PBE0-D3(BJ)//ωB97X-D3(BJ) gives e + SiCl₂I₂ → Cl + SiClI₂+ + 2e (dissociative ionization, gas phase) (remark: not checked against measurements) a 0 K thermochemical limit for the reaction of 11.77 eV. CCSD(T)//ωB97X-D3(BJ) predicts that the gas-phase dissociative ionization e⁻ + ZnMe(NSi2H6) → Zn(NSi2H6)⁺ + CH3 + 2 e⁻ (remark: not checked against measurements) has a 0 K thermochemical limit for the reaction of 11.45 eV. B2GP-PLYP-D3(BJ)//ωB97X-D3(BJ) predicts that neutral loss of H₂O on electron ionization of gaseous NbF₅(OH₂) (products: NbF₅⁺ + H₂O + 2 e⁻) (remark: not checked against measurements) has a 0 K thermochemical limit for the reaction of 14.04 eV. PBE0-D3(BJ)//ωB97X-D3(BJ) gives the gas-phase dissociative ionization e⁻ + MgCl(OSiMe3) → MgCl⁺ + OSiMe3 + 2 e⁻ (remark: not checked against measurements) a 0 K thermochemical limit for the reaction of 12.49 eV. PBE0-D3(BJ)//ωB97X-D3(BJ) predicts that the gas-phase dissociative ionization e⁻ + PH2(NMe2) → PH2 + NMe2⁺ + 2 e⁻ (remark: not checked against measurements; a ground state's spin is unsure; the ion is taken intact, though it has a lower isomer) has a 0 K thermochemical limit for the reaction of 11.35 eV. PBE0-D3(BJ)//ωB97X-D3(BJ) gives the gas-phase dissociative electron attachment e⁻ + SnCl3(OPh) → SnCl3 + OPh⁻ (remark: not checked against measurements) a 0 K thermochemical limit for the reaction of 0.01 eV. r2SCAN-D4//ωB97X-D3(BJ) predicts that the gas-phase dissociative ionization e⁻ + SiMe3(NiPr2) → SiMe2(NiPr2) + CH3⁺ + 2 e⁻ (remark: not checked against measurements) has a 0 K thermochemical limit for the reaction of 13.66 eV. ωB97M-V//ωB97X-D3(BJ) gives dissociative electron attachment to gas-phase SnH₂F yielding H⁻ and SnHF (remark: not checked against measurements) a 0 K thermochemical limit for the reaction of 0.77 eV.